Calculated properties

r2SCAN predicts that In5S5Cl (space group P2_1/m, no. 11) has an elastic constant (C46) of -1.2 GPa. r2SCAN gives Ba7La (space group Fm-3m) an elastic constant (C11) of 10.5 GPa, an elastic constant (C12) of 8.9 GPa and an elastic constant (C44) of 10.2 GPa. r2SCAN predicts that Ba2RhGa3 (space group P6_3/mmc, no. 194) has an elastic constant (C11) of 53.9 GPa, an elastic constant (C12) of 21.9 GPa, an elastic constant (C13) of 37.7 GPa, an elastic constant (C33) of 130 GPa and an elastic constant (C44) of 33.2 GPa. r2SCAN+U+rVV10 gives CoSb2O3Br2 (space group P-1, no. 2) an elastic constant (C45) of 0.8 GPa, an elastic constant (C46) of 0.1 GPa and an elastic constant (C56) of 0.9 GPa. r2SCAN+rVV10 predicts that NaZn(OH)3·3H2O (space group P-1, no. 2) has an elastic constant (C24) of -5.3 GPa, an elastic constant (C25) of 2.1 GPa, an elastic constant (C26) of -5.9 GPa, an elastic constant (C34) of -5.3 GPa, an elastic constant (C35) of 5.6 GPa and an elastic constant (C36) of -1.9 GPa. r2SCAN predicts that DyAu3Al7 (space group R-3c, no. 167) has an elastic constant (C11) of 186 GPa, an elastic constant (C12) of 75.4 GPa, an elastic constant (C13) of 66.7 GPa, an elastic constant (C33) of 245 GPa, an elastic constant (C44) of 83.2 GPa and an elastic constant (C14) of -1.9 GPa. r2SCAN gives Sc5TaC4 (space group C2/m, no. 12) an elastic constant (C44) of 80.9 GPa, an elastic constant (C55) of 94.7 GPa, an elastic constant (C66) of 108 GPa, an elastic constant (C15) of -8.0 GPa, an elastic constant (C25) of -4.7 GPa and an elastic constant (C35) of 0.8 GPa. r2SCAN predicts that Sr2PtZrO6 (space group Fm-3m, no. 225) has an elastic constant (C11) of 375 GPa, an elastic constant (C12) of 83.9 GPa and an elastic constant (C44) of 66.2 GPa. r2SCAN predicts that AuInS (space group P21/c) has an elastic constant (C11) of 189 GPa, an elastic constant (C12) of 83.9 GPa, an elastic constant (C13) of 30.3 GPa, an elastic constant (C22) of 157 GPa, an elastic constant (C23) of 39.8 GPa and an elastic constant (C33) of 38.2 GPa. r2SCAN gives LaY3Rh4 (space group R-3m) an elastic constant (C11) of 140 GPa, an elastic constant (C12) of 97.7 GPa, an elastic constant (C13) of 89.6 GPa, an elastic constant (C33) of 141 GPa, an elastic constant (C44) of 18.5 GPa and an elastic constant (C14) of -6.8 GPa. r2SCAN predicts that B3AsO6 (space group C2, no. 5) has an elastic constant (C11) of 207 GPa, an elastic constant (C12) of 79.8 GPa, an elastic constant (C13) of 40.7 GPa, an elastic constant (C22) of 58.9 GPa, an elastic constant (C23) of 11.8 GPa and an elastic constant (C33) of 153 GPa. r2SCAN gives La5Ga2Si (space group I4/mcm, no. 140) an elastic constant (C11) of 81.2 GPa, an elastic constant (C12) of 23.5 GPa, an elastic constant (C13) of 42.5 GPa, an elastic constant (C33) of 52.8 GPa, an elastic constant (C44) of 28.3 GPa and an elastic constant (C66) of 27.4 GPa. r2SCAN+rVV10 predicts that C8H6Cl4CuN4 (space group P2_1/c, no. 14) has an elastic constant (C11) of 24.3 GPa, an elastic constant (C12) of 7.2 GPa, an elastic constant (C13) of 8.0 GPa, an elastic constant (C22) of 51.4 GPa, an elastic constant (C23) of 18.9 GPa and an elastic constant (C33) of 25.9 GPa. r2SCAN gives Co2ZnGa5 (space group P4_2/m, no. 84) an elastic constant (C11) of 224 GPa, an elastic constant (C12) of 61.4 GPa, an elastic constant (C13) of 78.9 GPa, an elastic constant (C33) of 147 GPa, an elastic constant (C44) of 83.8 GPa and an elastic constant (C66) of 78.4 GPa. r2SCAN predicts that SrAu2Sn2 (space group P2_1/m, no. 11) has an elastic constant (C44) of 19.4 GPa, an elastic constant (C55) of 19.8 GPa, an elastic constant (C66) of 18.3 GPa, an elastic constant (C15) of 8.4 GPa, an elastic constant (C25) of -5.2 GPa and an elastic constant (C35) of 0.2 GPa. r2SCAN predicts that Li2HfS3 (space group C2/m, no. 12) has an elastic constant (C44) of 26.4 GPa, an elastic constant (C55) of 27.3 GPa, an elastic constant (C66) of 42.8 GPa, an elastic constant (C15) of 3.7 GPa, an elastic constant (C25) of -2.4 GPa and an elastic constant (C35) of -0.1 GPa. r2SCAN predicts that TiCuP (space group Pnma, no. 62) has an elastic constant (C11) of 287 GPa, an elastic constant (C12) of 116 GPa, an elastic constant (C13) of 104 GPa, an elastic constant (C22) of 280 GPa, an elastic constant (C23) of 120 GPa and an elastic constant (C33) of 258 GPa. r2SCAN gives Ti4PN2S (space group P-6m2) an elastic constant (C11) of 346 GPa, an elastic constant (C12) of 103 GPa, an elastic constant (C13) of 132 GPa, an elastic constant (C33) of 382 GPa and an elastic constant (C44) of 164 GPa. r2SCAN gives BaCo2Al5 (space group Immm, no. 71) an elastic constant (C44) of 40.9 GPa, an elastic constant (C55) of 38.6 GPa and an elastic constant (C66) of 73.9 GPa. r2SCAN gives Eu5(BO3)3Cl (space group C2221) an elastic constant (C44) of 26.0 GPa, an elastic constant (C55) of 13.4 GPa and an elastic constant (C66) of 29.3 GPa. r2SCAN+rVV10 gives In2SiF6 (space group Fmmm, no. 69) an elastic constant (C44) of 2.0 GPa, an elastic constant (C55) of 1.6 GPa and an elastic constant (C66) of 9.6 GPa. r2SCAN gives Rh4Sn3As (space group Pm) an elastic constant (C11) of 252 GPa, an elastic constant (C12) of 140 GPa, an elastic constant (C13) of 118 GPa, an elastic constant (C22) of 140 GPa, an elastic constant (C23) of 117 GPa and an elastic constant (C33) of 171 GPa. r2SCAN predicts that AgBSe2 (space group C2/c, no. 15) has an elastic constant (C44) of 17.5 GPa, an elastic constant (C55) of 46.9 GPa, an elastic constant (C66) of 15.5 GPa, an elastic constant (C15) of -8.1 GPa, an elastic constant (C25) of 4.7 GPa and an elastic constant (C35) of -25.7 GPa. r2SCAN predicts that LaYS2F2 (space group P4mm, no. 99) has an elastic constant (C11) of 171 GPa, an elastic constant (C12) of 70.1 GPa, an elastic constant (C13) of 77.1 GPa, an elastic constant (C33) of 157 GPa, an elastic constant (C44) of 49.3 GPa and an elastic constant (C66) of 64.0 GPa. r2SCAN gives Y2NiPd (space group P2_1/m, no. 11) an elastic constant (C44) of 31.9 GPa, an elastic constant (C55) of 27.4 GPa, an elastic constant (C66) of 38.7 GPa, an elastic constant (C15) of -4.8 GPa, an elastic constant (C25) of 1.4 GPa and an elastic constant (C35) of -2.2 GPa. r2SCAN predicts that spinel CuFeRh4S8 (space group F-43m, no. 216) has an elastic constant (C11) of 181 GPa, an elastic constant (C12) of 81.3 GPa and an elastic constant (C44) of 48.3 GPa. r2SCAN+U gives Bi2MnGaO6 (space group P1, no. 1) an elastic constant (C11) of 234 GPa, an elastic constant (C12) of 53.6 GPa, an elastic constant (C13) of 99.8 GPa, an elastic constant (C22) of 187 GPa, an elastic constant (C23) of 82.6 GPa and an elastic constant (C33) of 115 GPa. r2SCAN+rVV10 predicts that CmSCl (space group P21/c) has an elastic constant (C46) of -1.7 GPa. r2SCAN+rVV10 predicts that InIrF6 (space group C2/m) has an elastic constant (C11) of 155 GPa, an elastic constant (C12) of 2.0 GPa, an elastic constant (C13) of 114 GPa, an elastic constant (C22) of 54.1 GPa, an elastic constant (C23) of 13.2 GPa and an elastic constant (C33) of 157 GPa. r2SCAN gives CaAgAl4 (space group Cmcm, no. 63) an elastic constant (C44) of 47.2 GPa, an elastic constant (C55) of 57.3 GPa and an elastic constant (C66) of 40.5 GPa. r2SCAN predicts that Fe4Ni (space group I4/m, no. 87) has an elastic constant (C16) of 35.9 GPa. r2SCAN gives Y5Ga6 (space group Cmmm, no. 65) an elastic constant (C44) of 43.4 GPa, an elastic constant (C55) of 70.0 GPa and an elastic constant (C66) of 52.2 GPa.